First-principles data

Calculations on BiSbTe3 in R3m (R3m order with 50% unlike pairs) with PBE+D3(BJ) yield a mass density of 7.281 g/cm^3, an average nearest-neighbor distance of 3.042 Å, a unit-cell parameter a of 8.657 Å and a unit cell dimension c of 30.09 Å.
With HSEsol, we obtain for PbTiO₃ in P4mm (+1.2% biaxial strain parallel to (001)) a calculated bandgap energy of 2.7 eV.
With PET-MAD-S 1.6 (machine-learned potential), we obtain for Ba₃Sn₂ in P4₃2₁2 a V/N of 40 Å³/atom.
Calculations on TiHfCSi in R3m (under 6 GPa) with r2SCAN yield a density of electronic states g(E) within roughly 0.2 eV on either side of the Fermi level of 0.353 states/eV per atom and a Fermi velocity averaged over the Fermi surface of 5.424 10⁵ m/s.
With PBEsol, we obtain for ordered Sc₀.₆Ga₀.₄N in C2/m (-1.5% biaxial strain parallel to (100)) a V/N of 10 Å³/atom.
With PBEsol, we obtain for Sc6InN7 in R-3m (-3% uniaxial strain along [11-20], other dimensions held) an average nearest-neighbor distance of 2.209 Å, a minimum first-shell distance around N of 2.191 Å and a distance from N to its farthest first-shell neighbor of 2.301 Å.
Calculations on MgPb in Pmma ([010] axis strained uniaxially by +1%) with PBE yield a density of electronic states g(E) within roughly 0.2 eV on either side of the Fermi level of 0.420 states/eV per atom, a Fermi velocity averaged over the Fermi surface of 11.07 10⁵ m/s and a tension-positive uniaxial stress of 0.178 GPa.
With r2SCAN, we obtain for Pt4GeSi3 in Cmc21 (-0.5% biaxial strain in the (001) plane) a V/N of 15 Å³/atom.
With PBE, we obtain for Ga5AlN6 in R3 a unit-cell parameter a of 5.547 Å, a unit cell dimension c of 15.63 Å, a mass density of 5.497 g/cm^3, an average nearest-neighbor distance of 1.940 Å, a minimum first-shell distance around Al of 1.907 Å and a distance from Al to its farthest first-shell neighbor of 1.918 Å.
Calculations on HfZrMoN3 in P3m1 (-1.2% biaxial strain in the (0001) plane) with LDA yield a density of electronic states g(E) within roughly 0.4 eV on either side of the Fermi level of 0.408 states/eV per atom, a strain energy of 5.827 meV atom⁻¹ and a direction-averaged in-plane stress σip (positive for tension) of -7.165 GPa.
Calculations on InGaAsBi in Cm (at the lattice parameters of InGaAsSb) with WC (remark: doubtful) yield a density of electronic states g(E) within roughly 0.2 eV on either side of the Fermi level of 0.051 states/eV per atom.
Calculations on MgHf₂O₅ in Cmcm (+2.25% strain along the [001] axis, no transverse cell relaxation) with mBJ yield a calculated smallest direct gap of 6.764 eV.
Calculations on Pb2SeSO6 in Pm with SevenNet-l3i5 (machine-learned potential) yield a V/N of 16 Å³/atom.
With PBE, we obtain for a two-dimensional (2D) nanosheet of Sb₃InSe₂Te₄ (+0.75% in-plane uniaxial strain perpendicular to the shortest lattice vector) an in-plane strain perpendicular to the loading direction of -0.153 %.
Calculations on WTaCSi in R3m with LDA yield a heat of formation of -0.2 eV per atom.
Calculations on C16 Zr2Ni in I4/mcm (-1.6% biaxial strain in the (001) plane) with BLYP yield a density of electronic states g(E) within roughly 0.2 eV on either side of the Fermi level of 1.091 states/eV per atom, a strain energy of 4.628 meV atom⁻¹ and a direction-averaged in-plane stress σip (positive for tension) of -2.452 GPa.